compound  space group  system  theory  remark  result
Pb2Sn2S2TeSe  Pc  2 + 2 superlattice  PET-OMat-S (machine-learned potential)  -  atomic volume 29.1 Å^3/atom
PtO2  -  two-dimensional structure, two layers, turned 180°, O over O  LDA  -  IP 6.93 eV
TaNbN2  Pmm2  2 + 2 superlattice  LDA  doubtful: it includes the strain energy of another functional's geometry  formation energy per atom -1.75 eV atom⁻¹
CdF2  -  two-dimensional structure  HSEsol  -  computed bandgap 5.84 eV
ordered Al0.25In0.25Ga0.5Sb  Pc  2 + 2 superlattice  PBEsol  -  ρ_calc 5.292 g/cm^3; average nearest-neighbour interatomic distance 2.669 Å; length of lattice vector a 7.232 Å; cell length b 8.784 Å; cell length c 7.590 Å; β angle of the conventional unit cell 90.00 degrees
HfSeTe  -  two-dimensional structure  optB88-vdW  doubtful: it includes the strain energy of another functional's geometry  formation energy per atom -1.01 eV atom⁻¹
Hf2CN  P4/nmm  2 + 2 superlattice  PBE  -  mean density of states in a window of roughly ±0.4 eV centred on EF 0.201 states/eV per atom
BaSrMnWO6  F-43m  1 + 1 superlattice  PBE  -  largest on-site spin moment 4.124 Bohr magnetons
ordered Cd0.5Hg0.5Se  P3m1  3 + 3 superlattice  LDA  -  atomic volume 27.8 Å^3/atom
ordered Zr0.5Ti0.5Si0.5Ge0.5  Pm  1 + 1 superlattice  AM05  doubtful: it includes the strain energy of another functional's geometry  formation energy per atom -0.85 eV atom⁻¹
Li3PSe4  I-42m  -  WC  doubtful: it includes the strain energy of another functional's geometry  formation energy per atom -0.74 eV atom⁻¹
IrO2  -  two-dimensional structure, two layers, turned 180°, O over O  r²SCAN+D3(BJ)  -  computed bandgap 0.00 eV
GeNbCSn  P3m1  -  WC  -  mean density of states in a window of roughly ±0.4 eV centred on EF 0.663 states/eV per atom
BiSbSe2Te  -  two-dimensional structure  revPBE+D3(BJ)  -  IP 5.43 eV
LaYO3  P-3m1  2 + 2 superlattice  optB88-vdW  -  atomic volume 15.1 Å^3/atom
BiInSeTe2  -  two-dimensional structure, two layers, parallel, Te over In  LDA  doubtful: the gap is so narrow that the bands may be crossed or inverted  computed bandgap 0.13 eV